Calculated properties

When Zr substituting for Y in Mg3Y3Ir2Zn (P31m) (1 in 9) is calculated with BEEF-vdW, the electronic density of states near the Fermi level (within about 0.4 eV) is 0.677 states/eV per atom.
When a (11-20) slab of B4PAs2Sb (R3m, No. 160) (thickness t = 8.5 Å) is calculated with DFT-LDA, the valence band maximum below the vacuum level is 5.21 eV.
We ran r2SCAN meta-GGA on a (101) slab of Y2ScAu2 (P4/mbm, No. 127) (thickness t = 11.8 Å) and found that its surface formation energy is 1.24 J m⁻².
We ran DFT (PBEsol) on In3Ga5As7Sb (P1) and found that its theoretical occupied-unoccupied gap is 0.000 eV.
We ran r2SCAN meta-GGA on MgPt4Ni2Pd2 (Imm2, No. 44) (remark: doubtful) and found that its cell volume per atom is 14.3 Å3/atom.
When GaAl4PAs4 (Cm, No. 8) is calculated with HISS, the theoretical band gap is 2.38 eV.
We ran r2SCAN meta-GGA on a neutral Pt-on-Al antisite in ScPt6Al (P4/mmm) (32-atom cell, from the pure elements) and found that its E_form is 3.53 eV.
When a free-standing 2D crystal of ZrTe3 (P21/m, No. 11) (thickness of 2 layers) is calculated with r2SCAN+D3(BJ) (remark: doubtful), the E_vac − E_F is 4.90 eV.
We ran DFT-LDA on Zn incorporated on the C sublattice in CuBC4N4 (P-43m, No. 215) (substitution level 1/16) and found that its net μ_spin per cell is 2 Bohr magnetons and its maximum local spin moment is 1.544 Bohr magnetons.
We ran HSE06 hybrid DFT on a (100) film of Mg2LaSnGe (about 9 Å thick) and found that its theoretical band gap is 0.00 eV.
We ran DFT (PBEsol) on a (010) slab of InGa4As4Sb (Cm, No. 8) (thickness t = 8.2 Å) and found that its surface formation energy is 0.59 J m⁻².
We ran r2SCAN meta-GGA on the (100) surface of CsRbH2Cl4 (I422) (14.3 Å film) and found that its theoretical band gap is 6.01 eV.